First-principles data

Calculations on LaCoBC in Cc with AM05 (remark: doubtful: it includes the strain energy of another functional's geometry) yield an E_f of -0.25 eV per atom.